With ωB97X-D3(BJ), we obtain for gaseous GaMe3(PMe3)⁺ (doublet, cation of: trimethyl(trimethylphosphine)gallium) a zero-point energy of 6.015 eV.
Calculations on Hf₀.₅Zr₀.₅O₂ with the monoclinic P21/c structure and dual cation substitution by Al (12.5%) and W (6.25%) (stress-free, Hf₁₃Zr₁₃Al₄W₂O₆₄ SQS supercell, one configuration) with r2SCAN meta-GGA yield a mean static permittivity (at fixed strain) of 20.7, a lowest principal static permittivity (at fixed strain) of 15.8, a middle principal static permittivity (at fixed strain) of 20.8 and a highest principal static permittivity (at fixed strain) of 25.5.
With HSE06 on r2SCAN geometries, we obtain for a Zn atom (neighbours O at 1.88, 1.99, 2.04 and 2.13 Å; nearest metal Zn at 2.75 Å; 5.11 Å from the defect) at an O vacancy (charge +1; the missing O was bonded to 2 Ga and 1 Zn; nearest metals Zn at 1.9 Å, Ga at 2.1 Å, Ga at 2.3 Å, Ga at 3.2 Å and Zn at 3.2 Å) in a-Ga-Zn-O (cation ratio Ga:Zn = 1:1) (remark: not checked against measurements; a learned potential made the glass; it may ionize in a larger cell; the isotropic part lacks core polarization; this form is never the stable one in HSE06) an isotropic ⁶⁷Zn hyperfine coupling of 23.3 MHz, a principal ⁶⁷Zn hyperfine value (smallest in size) of 22.5 MHz, a principal ⁶⁷Zn hyperfine value (middle in size) of 23.0 MHz and a principal ⁶⁷Zn hyperfine value (largest in size) of 24.4 MHz.
With DFT (PBEsol), we obtain for Al/F co-substituted tetragonal ZrO₂ of space group P42/nmc, with Al on 6.25% of cation sites and F on 3.12% of anion sites (stress-free, Zr₃₀Al₂O₆₂F₂ SQS supercell, one configuration) (remark: the same calculation in r2SCAN+rVV10 missed its lab check) a mean static permittivity (at fixed strain) of 41.8, a lowest principal static permittivity (at fixed strain) of 20.5, a middle principal static permittivity (at fixed strain) of 51.1 and a highest principal static permittivity (at fixed strain) of 53.7.